Simulation summary

r2SCAN meta-GGA predicts that Zr3TcH8 [Pm-3m] has an E_f of -0.44 eV/atom.

r²SCAN+rVV10 predicts that Ca2HfTiN4 [Pmm2] has an E_f of -1.67 eV/atom.

r²SCAN+rVV10 predicts that LiGaSn2 [Imma] has an E_f of -0.19 eV/atom.

r2SCAN meta-GGA gives TbNiIn2 [Cmcm] an E_f of -0.54 eV/atom.

r2SCAN meta-GGA gives Sc3Ru3BAs2 [P-62m] an E_f of -1.02 eV/atom.

DFT (PBEsol) predicts that Nd2Ti2O7 [P21] has an E_f of -3.37 eV/atom.

r2SCAN meta-GGA gives CaAs [Fm-3m] an E_f of -0.92 eV/atom.

r²SCAN+rVV10 predicts that Tl4SrSe3 [I4/mcm] has an E_f of -0.89 eV/atom.

r2SCAN meta-GGA predicts that LiPdTe [P4/nmm] has an E_f of -0.69 eV/atom.

r²SCAN+rVV10 predicts that CsCuI4 [Cm] has an E_f of -0.57 eV/atom.

r²SCAN+rVV10 predicts that RhBr3 [C2/m] has an E_f of -0.56 eV/atom. In the lab, it shows a formation enthalpy of -50.4 kcal/mol (298 K).

r2SCAN meta-GGA gives CsK2As7P4 [P1] an E_f of -0.33 eV/atom.

r²SCAN+rVV10 gives Ca3In4N2 [I4/mmm] an E_f of -0.61 eV/atom.

HSE06 hybrid DFT predicts that RbPH2 [P21/m] has an E_f of -0.32 eV/atom.

vdW-DF-cx predicts that Sc2OSI2 [P21/m] has an E_f of -2.13 eV/atom.

r²SCAN+rVV10 predicts that Tl2TiO3 [P21/m] has an E_f of -2.06 eV/atom.